DFT results

[PBEsol] O at the asymmetric 35.4° grain boundary (1 -4 1)/(-11 -4 5) (Σ27) in bcc Mo, lowest-energy structure located, 3.17 solutes per nm² (remark: not checked against measurements; the solute changed the boundary's structure): mean E_seg per solute from the lowest-energy site in bulk Mo, negative if bound = -2.86 eV